First-principles data

Crystal & System & Functional & Remark & Result \\
\hline
gaseous Si(NEt2)2 & name: bis(diethylamido)silicon & binary-encounter-Bethe (BEB) theory on Hartree-Fock orbitals with an ωB97M-V threshold & this method missed its lab check & total electron ionization (EI) cross-section maximum 28.8 Å² \\
gaseous GeH(CF3) & name: hydrido(trifluoromethyl)germanium & binary-encounter-Bethe (BEB) theory on Hartree-Fock orbitals with an ωB97M-V threshold & this method missed its lab check & total electron ionization (EI) cross-section maximum 7.69 Å² \\
gaseous AlH2Cl & name: chlorodihydridoaluminium & binary-encounter-Bethe (BEB) theory on G0W0 levels//ωB97X-D3(BJ) & this method missed its lab check & total electron ionization (EI) cross-section maximum 7.34 Å² \\
gaseous MoCp2(OMe) & name: bis(cyclopentadienyl)(methoxo)molybdenum & binary-encounter-Bethe (BEB) theory on G0W0 levels//ωB97X-D3(BJ) & not checked against measurements & total electron ionization (EI) cross-section maximum 37.0 Å²; electron energy at which the ionization cross section peaks 70 eV \\
gaseous Pb(OH)4 & name: tetrahydroxolead & binary-encounter-Bethe (BEB) theory on G0W0 levels//ωB97X-D3(BJ) & this method missed its lab check; too low, as an outer core shell is left out & total electron ionization (EI) cross-section maximum 11.6 Å² \\